Calculated properties

Formula, Space group, Functional, Result
C18H12CrF6, P-1, r²SCAN+rVV10, enthalpy of formation -0.29 eV per atom
Cs3Tm(PO4)2, P-3m1, r²SCAN, "n-type DOS effective mass 0.50 m₀; effective density of states at the conduction band edge at 300 K 9e+18 cm^-3; energy difference between the first and second conduction bands 0.52 eV; m_h 5.5 m₀; m*_DOS,h 12 m₀; effective density of states for holes at T = 300 K 1.1e+21 cm^-3"
Mg4SiTe6, Cc, r²SCAN+rVV10, first-neighbor distance r(Si–Te) 2.47 Å; first-neighbor distance r(Mg–Te) 2.81 Å
potassium lanthanum praseodymium sulfide K2LaPrS4, P2/m, r²SCAN+rVV10, CBM effective mass 0.66 m₀
intermetallic Cs2KTlBi2, Ibam, r²SCAN+rVV10, magnitude of the Bi quadrupole coupling constant 762 MHz; highest NQR transition frequency for Bi 127 MHz
γ-CuTi-type ZrAg, -, r²SCAN, product of resistivity and electron mean free path along the least favourable axis 26.1 ×10⁻¹⁶ Ω m²
intermetallic YAu2Ga2, I4/mmm, r²SCAN, average Bader volume of Y 16.0 Å³; average Bader volume of Au 25.7 Å³; average Bader volume of Ga 15.5 Å³
C26H34N2O4S4, P-1, HSE06, theoretical E_g (direct) 1.86 eV; theoretical band gap with SOC 1.63 eV